Simulation summary

formula; symmetry; system; method; theoretical VBM–CBM gap [eV]
Ba2Sr2Bi2S; I4/mmm; -; DFT-HSE06; 1.1
MgAgBi; F-43m; (110) surface, 7.0 Å film; HSEsol; 0.0
Hf2ZrSn2S10; Cm; sheet, 1 layer; DFT (LDA); 0.7
Sr2Sn(001) slab; Pnma; 10.0 Å thick layer; SOGGA; 0.2
Rb2BaCd2Se2S2; Cm; -; TPSSh; 2.3
ordered Ta0.5Nb0.5W0.5Mo1.5(001) slab; P21/m; 8.5 Å thick layer; HSEsol; 0.0
InAuNiSn; C2/m; (010) surface, 4.1 Å film; DFT-HSE06; 0.0
YZnSn2(100) slab; P4/nmm; 4.3 Å thick layer; optB88-vdW; 0.0